Formula, Symmetry, Theory, Result
Ti₂PtZn, "I4/mmm, #139", DFT (r2SCAN), electric field gradient (EFG) Vzz at platinum nuclei -27.3 ×10²¹ V/m²; Pt-site field-gradient asymmetry parameter 0.00
CoRh₄Pt, "P4/mmm, #123", DFT (r2SCAN), electric field gradient (EFG) Vzz at platinum nuclei 2.41 ×10²¹ V/m²; Pt-site field-gradient asymmetry parameter 0.00
PtCu₄Au, "Pmmm, #47", DFT (r2SCAN), electric field gradient (EFG) Vzz at platinum nuclei -11.6 ×10²¹ V/m²; Pt-site field-gradient asymmetry parameter 0.58; electric field gradient (EFG) Vzz at gold nuclei -8.21 ×10²¹ V/m²; Au-site field-gradient asymmetry parameter 0.93; absolute value of the nuclear quadrupole coupling constant of gold 109 MHz; highest Au NQR frequency 61.6 MHz
Ni₃Pt, "P6₃/mmc, #194", DFT (r2SCAN), electric field gradient (EFG) Vzz at platinum nuclei -0.41 ×10²¹ V/m²; Pt-site field-gradient asymmetry parameter 0.00
Nb₂Co₃Ir₃, "P-6m2, #187", DFT (r2SCAN), electric field gradient (EFG) Vzz at iridium nuclei 9.71 ×10²¹ V/m²; Ir-site field-gradient asymmetry parameter 0.02
Tl₂HgBr₂, "P2₁/m, #11", r2SCAN+rVV10, electric field gradient (EFG) Vzz at mercury nuclei 2.93 ×10²¹ V/m²; Hg-site field-gradient asymmetry parameter 0.23; absolute value of the nuclear quadrupole coupling constant of mercury 27.4 MHz; highest Hg NQR frequency 13.8 MHz
HgFeCl₁₄, "C2, #5", r2SCAN+rVV10, electric field gradient (EFG) Vzz at mercury nuclei 35.1 ×10²¹ V/m²; Hg-site field-gradient asymmetry parameter 0.06; absolute value of the nuclear quadrupole coupling constant of mercury 328 MHz; highest Hg NQR frequency 164 MHz
Hf₂MoIr, "P4/mmm, #123", DFT (r2SCAN), electric field gradient (EFG) Vzz at hafnium nuclei -2.38 ×10²¹ V/m²; Hf-site field-gradient asymmetry parameter 0.88; highest Hf NQR frequency 38.1 MHz
Ba₂AuAl₂, "C2/c, #15", DFT (r2SCAN), electric field gradient (EFG) Vzz at gold nuclei 21.4 ×10²¹ V/m²; Au-site field-gradient asymmetry parameter 0.88
Rb₂AuBr, "Cmcm, #63", r2SCAN+rVV10, electric field gradient (EFG) Vzz at gold nuclei 19.2 ×10²¹ V/m²; Au-site field-gradient asymmetry parameter 0.29; absolute value of the nuclear quadrupole coupling constant of gold 254 MHz; highest Au NQR frequency 129 MHz
Cs₈Au₂S₃, "Cmmm, #65", r2SCAN+rVV10, electric field gradient (EFG) Vzz at gold nuclei -2.89 ×10²¹ V/m²; Au-site field-gradient asymmetry parameter 0.25; absolute value of the nuclear quadrupole coupling constant of gold 38.2 MHz; highest Au NQR frequency 19.3 MHz
CuAuTe, "C2/m, #12", r2SCAN+rVV10, electric field gradient (EFG) Vzz at gold nuclei 14.7 ×10²¹ V/m²; Au-site field-gradient asymmetry parameter 0.70
YPt₃Cu₂, "P6/mmm, #191", DFT (r2SCAN), electric field gradient (EFG) Vzz at platinum nuclei -29.2 ×10²¹ V/m²; Pt-site field-gradient asymmetry parameter 0.33
CoRuIr, Cmcm, DFT (r2SCAN), electric field gradient (EFG) Vzz at iridium nuclei 2.58 ×10²¹ V/m²; Ir-site field-gradient asymmetry parameter 0.26; absolute value of the nuclear quadrupole coupling constant of iridium 51.0 MHz; highest Ir NQR frequency 25.8 MHz
La₃OsCl₃, "P2₁/m, #11", r2SCAN+rVV10, electric field gradient (EFG) Vzz at osmium nuclei 26.3 ×10²¹ V/m²; Os-site field-gradient asymmetry parameter 0.64; absolute value of the nuclear quadrupole coupling constant of osmium 546 MHz; highest Os NQR frequency 291 MHz
La3PtIn3Ge2, P-62m, DFT (r2SCAN), electric field gradient (EFG) Vzz at platinum nuclei -0.01 ×10²¹ V/m²
LaAuSnTe3, Cmcm, r2SCAN+rVV10, electric field gradient (EFG) Vzz at gold nuclei 4.26 ×10²¹ V/m²; Au-site field-gradient asymmetry parameter 0.66
Pt₄GaGe, "P4/mmm, #123", DFT (r2SCAN), electric field gradient (EFG) Vzz at platinum nuclei 2.10 ×10²¹ V/m²; Pt-site field-gradient asymmetry parameter 0.81
Rh₂Pt₆Cu, "C2/m, #12", DFT (r2SCAN), electric field gradient (EFG) Vzz at rhodium nuclei -0.24 ×10²¹ V/m²
Ti₂Fe₂IrPdAl₂, "P-4m2, #115", DFT (r2SCAN), electric field gradient (EFG) Vzz at iridium nuclei -2.34 ×10²¹ V/m²; Ir-site field-gradient asymmetry parameter 0.37
ZnAuF₆, "P2₁/c, #14", DFT (r2SCAN), electric field gradient (EFG) Vzz at gold nuclei -22.9 ×10²¹ V/m²; Au-site field-gradient asymmetry parameter 0.07
La₂PtSi₂, "C2/m, #12", DFT (r2SCAN), electric field gradient (EFG) Vzz at platinum nuclei 9.05 ×10²¹ V/m²; Pt-site field-gradient asymmetry parameter 0.97
Cs₂AuBr₅, "I4mm, #107", r2SCAN+rVV10, electric field gradient (EFG) Vzz at gold nuclei -5.37 ×10²¹ V/m²; Au-site field-gradient asymmetry parameter 0.00
Th₃Pt, "Cmcm, #63", DFT (r2SCAN), electric field gradient (EFG) Vzz at platinum nuclei 29.5 ×10²¹ V/m²; Pt-site field-gradient asymmetry parameter 0.28